* Pd5PbSn in R3m, rhombohedral: GGA-PBE formation energy -0.26 eV per atom
* Ga3PAs2 in P3m1: HSE calculated smallest direct gap 1.378 eV